First-principles data

B occupying an interfacial Si site in the coincidence-matched Si-terminated CoSi2(111)/Ti(0001) heterostructure (1 solute per 0.86 nm², 7:12 surface unit cell match, twist angle 10.9°, Ti strain -2.2% and -2.2%) was studied in r²SCAN (remark: not checked against measurements; an idealized interface, with no sites tried inside the Ti; the partner has distorted; the fracture surfaces are metastable; may depend strongly on the coverage; the host has moments that may be an artifact; the interface was relaxed in a higher electronic state; the conductor would break within itself first), where its free surface segregation energy, bulk CoSi2 substitutional site → CoSi2 fracture surface (negative when surface-bound) equals -0.92 eV.